{"formula": "barium cyanamide", "sg": "R3̄m", "case": "(0001)-plane biaxial strain: -0.5%", "xc": "PET-OMat-S (machine-learned potential)", "energy relative to the unstrained cell [meV/atom]": 0.184, "mean in-plane stress, positive in tension [GPa]": -0.307}
{"formula": "Hf₃Ge₃N₈", "sg": "R3̄m", "case": "(112̄0)-plane biaxial strain: +1.5%", "xc": "PBEsol", "energy relative to the unstrained cell [meV/atom]": 6.178, "mean in-plane stress, positive in tension [GPa]": 5.643}
{"formula": "inverse perovskite Sr₃NSb", "case": "(001)-plane biaxial strain: -1%", "xc": "r2SCAN", "energy relative to the unstrained cell [meV/atom]": 2.310, "mean in-plane stress, positive in tension [GPa]": -1.288}
{"formula": "palmierite-type Ba₃Nb₂O₈", "sg": "R3̄m", "case": "(101̄0)-plane biaxial strain: -2%", "xc": "r2SCAN+rVV10", "energy relative to the unstrained cell [meV/atom]": 6.801, "mean in-plane stress, positive in tension [GPa]": -3.242}
{"formula": "AcRhH₆", "sg": "R3̄m", "case": "(0001)-plane biaxial strain: -2%", "xc": "PBEsol", "energy relative to the unstrained cell [meV/atom]": 3.622, "mean in-plane stress, positive in tension [GPa]": -3.061}
{"formula": "NaAgF₂", "sg": "P2₁/m", "case": "-1% uniaxial strain parallel to [100]", "xc": "CHGNet 0.3.0 (machine-learned potential)", "energy relative to the unstrained cell [meV/atom]": 0.162, "uniaxial stress, positive in tension [GPa]": -0.296}
{"formula": "cristobalite-type germanium dioxide", "sg": "P4₁2₁2", "case": "(100)-plane biaxial strain: -1.5%", "xc": "MACE-MPA-0 (machine-learned potential)", "energy relative to the unstrained cell [meV/atom]": 1.094, "mean in-plane stress, positive in tension [GPa]": -0.746}
{"formula": "In₅Al₂P₄As₃", "sg": "R3m", "case": "(0001)-plane biaxial strain: +1.6%", "xc": "PBEsol", "energy relative to the unstrained cell [meV/atom]": 5.362, "mean in-plane stress, positive in tension [GPa]": 2.100}
{"formula": "ordered YScSe₁.₅S₀.₅", "sg": "Pm", "case": "(001)-plane biaxial strain: -3%", "xc": "PET-OMat-S (machine-learned potential)", "energy relative to the unstrained cell [meV/atom]": 15.26, "mean in-plane stress, positive in tension [GPa]": -3.756}
{"formula": "Ba2Au2Sn", "sg": "Immm", "case": "+3% biaxial strain in the (100) plane, other dimensions held", "xc": "MACE-MPA-0 (machine-learned potential)", "energy relative to the unstrained cell [meV/atom]": 13.39, "mean in-plane stress, positive in tension [GPa]": 2.084}
{"formula": "ordered Mg₀.₅Cd₀.₅O", "sg": "R3̄m", "case": "(0001)-plane biaxial strain: +1%", "xc": "r2SCAN", "energy relative to the unstrained cell [meV/atom]": 1.841, "mean in-plane stress, positive in tension [GPa]": 2.809}
{"formula": "Pb₆CdSTe₆", "sg": "R3m", "case": "(0001)-plane biaxial strain: +1.5%", "xc": "GFN1-xTB (tight binding)", "energy relative to the unstrained cell [meV/atom]": 2.797, "mean in-plane stress, positive in tension [GPa]": 1.037}
{"formula": "ZnGeO3", "sg": "Amm2", "case": "+3% uniaxial strain along [010], other dimensions held", "xc": "r2SCAN", "energy relative to the unstrained cell [meV/atom]": 9.769, "uniaxial stress, positive in tension [GPa]": 7.404}
{"formula": "Rb2CaThO4", "sg": "P2/m", "case": "+3.6% biaxial strain in the (010) plane, other dimensions held", "xc": "PBEsol", "energy relative to the unstrained cell [meV/atom]": 21.31, "mean in-plane stress, positive in tension [GPa]": 4.809}
{"formula": "Sc2NbZn", "sg": "P4/mmm", "case": "-1.2% biaxial strain in the (100) plane", "xc": "PET-OMat-S (machine-learned potential)", "energy relative to the unstrained cell [meV/atom]": 2.594, "mean in-plane stress, positive in tension [GPa]": -1.772}
{"formula": "Ba3PtO4", "sg": "I4/mmm", "case": "+0.5% biaxial strain in the (001) plane", "xc": "PET-OMat-S+D3(BJ) (machine-learned potential)", "energy relative to the unstrained cell [meV/atom]": 0.841, "mean in-plane stress, positive in tension [GPa]": 1.446}